HSE06 run on Co2N [Pnnm], (100) surface, 8.4 Å film (remark: doubtful: it includes the strain energy of another functional's geometry) finished: surface energy = 2.1 J/m2
SevenNet-l3i5+D3(BJ) (machine-learned potential) run on tetragonal MgBaAsF(100) [P4/nmm], 8.7 Å thick layer finished: surface energy = 0.8 J/m2
HISS run on tetragonal NiIrSrSb2(100) [P4/nmm], 6.8 Å thick layer (remark: doubtful: it includes the strain energy of another functional's geometry) finished: surface energy = 0.9 J/m2
MS1 run on tetragonal Al2Pt2Ba(100) [P4/nmm], 11.1 Å thick layer (remark: doubtful: it includes the strain energy of another functional's geometry) finished: surface energy = 0.9 J/m2
r2SCAN+SOC run on Sn5As4P [I4/mmm], (100) surface, 8.0 Å film (remark: doubtful: it includes the strain energy of another functional's geometry) finished: surface energy = 0.5 J/m2
r2SCAN+rVV10 run on cubic InLaMgSr(110) [F-43m], 8.4 Å thick layer finished: surface energy = 0.8 J/m2
HSE06 run on rhombohedral InHgPSe(11-20) [R3m], 10.5 Å thick layer finished: surface energy = 0.4 J/m2
PET-MAD-S 1.6 (machine-learned potential) run on trigonal Zn3S2Se(11-20) [P3m1], 7.7 Å thick layer finished: surface energy = 0.5 J/m2
PET-OMat-S (machine-learned potential) run on rhombohedral Sn4ZnRh2(10-11) [R-3m], 11.1 Å thick layer finished: surface energy = 0.7 J/m2
HISS run on hexagonal SnCdS2(11-20) [P6_3mc], 6.0 Å thick layer (remark: doubtful: it includes the strain energy of another functional's geometry) finished: surface energy = 0.2 J/m2
PET-OMat-S (machine-learned potential) run on hexagonal VZr2C(11-20) [P6_3/mmc], 8.0 Å thick layer finished: surface energy = 1.4 J/m2
PBEsol run on Rb2TeO2F4 [I4/m], (101) surface, 15.3 Å film finished: surface energy = 0.1 J/m2